Calculated properties

PBE predicts that Mn3Fe4Co (C2/m) (remark: doubtful) has a N(E) within ~0.2 eV of E_F of 0.901 states/eV per atom, a spin polarization ratio near the Fermi energy of 49.41 % and a largest local spin magnetic moment μ_spin of 2.373 μB.
PBEsol gives ordered Sn0.1Si0.4Ge0.5 (Cm) (-1% uniaxial strain along [001]) an atomic volume of 22 Å^3/atom.